DFT results

r2SCAN-L run on Y3FeIn [Pm-3m] finished: DOS near EF (about ±0.2 eV) = 0.801 states/eV per atom
rVV10 run on β-InSe [P63/mmc], -1% uniaxial strain along [0001] finished: energy difference ΔE with respect to the unstrained lattice = 0.336 meV atom⁻¹, uniaxial stress (tension positive) = -0.371 GPa
MACE-MPA-0 (machine-learned potential) run on FeNi6Ge [P4/mmm] finished: minimum optical phonon frequency ω_min at the Γ point (imaginary modes negative) = 131.1 1/cm
HSE06+D3 run on AlGaS2Se [Cmc21], -1.6% biaxial strain in the (010) plane finished: maximum first-shell bond length around gallium = 2.352 Å, relative change in the (010) interplanar spacing = 1.485 %
DFT-PBEsol run on Li7Cu [Fmmm] finished: Debye temperature (elastic) = 281.8 K
DFT (LDA) run on Al7As4Sb3 [R3], +0.8% uniaxial strain along [0001] finished: calculated lowest direct bandgap = 1.464 eV
DFT-PBEsol run on YLuC3N6 [Cm] finished: median optical transition energy = 6.552 eV
PET-OMat-S (machine-learned potential) run on Ta2Pt [I4/mcm] finished: bulk modulus K = 229 GPa
DD-PBE0 run on CFN [I4mm], at 2 GPa finished: calculated lowest direct bandgap = 11.00 eV, median optical transition energy = 14.02 eV
DFT-HSE06 run on Sr2Ca2SbBiO [I4mm] finished: calculated band gap = 1.41 eV
MVS run on VZrPt2S8 [P3m1], at 1 GPa finished: magnetic moment per atom = 0.09 μ_B/atom
EAM (force field) run on FeAgCu2 [I-4m2] (remark: without LO-TO splitting) finished: top zone-centre optical mode = 226 1/cm
DFT-r2SCAN run on Ti3B2O [C2/c] finished: mass density = 4.665 g cm⁻³, average nearest-neighbor distance = 2.190 Å, cell parameter a = 5.439 Å, b = 9.367 Å, c-axis length = 5.376 Å, cell angle beta (conventional cell) = 109.6 deg
PET-OMat-S (machine-learned potential) run on Al5NAs2Bi2 [R3m] finished: mean atomic volume = 24.2 Å³/atom
DFT-r2SCAN run on Fr2NiF6 [Fm-3m], +1.5% biaxial strain in the (001) plane, other dimensions held finished: calculated band gap = 2.32 eV
DFT-r2SCAN run on Nb3SbO8F4 [Pmm2] finished: calculated lowest direct bandgap = 2.407 eV
DFT (LDA) run on BaSrF2 [R-3m] finished: bulk modulus K = 55 GPa
rVV10 run on Ge8SiC7 [P3m1] finished: DOS near EF (about ±0.4 eV) = 0.243 states/eV per atom
DFT-HSE06 run on Ti2MnCdC [I4/mmm], on the lattice of Sc2MnCdC finished: DOS near EF (about ±0.4 eV) = 0.460 states/eV per atom, spin polarization near the Fermi level = 19.03 %, highest spin moment of any atom = 3.654 Bohr magnetons
rVV10 run on HfTe [P4/nmm] finished: mean atomic volume = 25.9 Å³/atom
DFT-r2SCAN run on Rb2CoF4 [I4/mmm], -2% uniaxial strain along [110] (remark: doubtful) finished: calculated band gap = 0.00 eV
PET-OMAD-S (machine-learned potential) run on La3BiSe2 [P-3m1], +1% biaxial strain in the (0001) plane finished: mean atomic volume = 30.2 Å³/atom
HISS run on Fe2Se3O12 [P21/c] (remark: not the ground state) finished: mean atomic volume = 13.6 Å³/atom
HSE06+D3 run on La2SnBr2 [R-3m], -2% biaxial strain in the (0001) plane finished: calculated lowest direct bandgap = 0.659 eV, energy difference ΔE with respect to the unstrained lattice = 6.250 meV atom⁻¹, average of the two in-plane principal stresses (tension taken as positive) = -1.377 GPa